First-principles data

compound  space group  system  theory  remark  total spin magnetic moment of the cell [μ_B]  largest on-site spin moment [μ_B]
monoclinic Ni$_3$Se$_4$O$_{10}$Cl$_2$  No. 12  Fe replacing Ni (site 1 of 2), 11.1% Fe  N12  not the ground state  20  3.566